Computed values

Task: estimate the DFT-HSE06 result for a neutral nitrogen interstitial (N_i) in CPdTa2 (R-3m, #166) (28-atom cell, μ_i = μ_i(pure element)) (remark: doubtful: it includes the strain energy of another functional's geometry).
Answer: defect formation enthalpy ΔH_f 0.05 eV

Q: What does DFT-HSE06 give for a neutral titanium-on-tantalum antisite defect (Ti_Ta) in O6Sr2TaTi (Fm-3m, #225) (40-atom cell, μ_i = μ_i(pure element)) (remark: doubtful: it includes the strain energy of another functional's geometry)?
A: The defect formation enthalpy ΔH_f is -1.60 eV.